Computed values

r²SCAN+rVV10 gives AuZn (100)/Si2CN4 (100) (remark: this method failed a lab check: work of separation) a work of separation of 1.39 J/m². r²SCAN+rVV10 predicts that Au (100)/Ba2CaWO6 (001) (remark: this method failed a lab check: work of separation) has a work of separation of 0.975 J/m². r²SCAN+rVV10 gives Rb2Se3 (110)/GeSe (100) a work of separation of 0.270 J/m², a shortest distance across of 2.92 Å and an interface dipole of -0.911 eV. r²SCAN+rVV10 predicts that Fm-3m LaBi(100) on P4/mcc NbTe4(100) has a work of separation of 0.734 J/m², a shortest distance across of 3.04 Å and a contact potential of -1.07 eV. r²SCAN+rVV10 gives Cmcm ZrSi2(010) on P63/mmc Ti2AlN(0001) a work of separation of 5.44 J/m², a shortest distance across of 2.58 Å and a contact potential of 0.512 eV. r²SCAN+rVV10 gives Sr2NBr (0001)/rhombohedral Al2O3 (0001) a work of separation of 0.344 J/m², a shortest distance across of 2.61 Å and an interface dipole of -1.11 eV. r²SCAN+rVV10 gives KCl (100)/YNiSb (100) a work of separation of 0.705 J/m² and an interface dipole of -2.38 eV. r²SCAN+rVV10 predicts that Cr5B3 (112)/cubic TaN (100) has a work of separation of 4.15 J/m², a shortest distance across of 1.96 Å and a contact potential of 2.00 eV. r²SCAN+rVV10 gives V2AlC (0001)/bcc W (111), fit 2 a work of separation of 4.76 J/m², a shortest distance across of 2.22 Å and a contact potential of 0.529 eV. r²SCAN+rVV10 predicts that Na (110)/Zn2SnO4 (010) [spinel (110)] (remark: this method failed a lab check: work of separation) has a work of separation of 2.33 J/m². r²SCAN+rVV10 predicts that Fm-3m Cu(111) on I41/amd Mo2N(100) has a work of separation of 3.14 J/m², a shortest distance across of 2.50 Å and a contact potential of 0.950 eV. r²SCAN+rVV10 predicts that LaZn (110)/Al (111) has a work of separation of 1.99 J/m², a shortest distance across of 2.57 Å and a contact potential of -0.981 eV.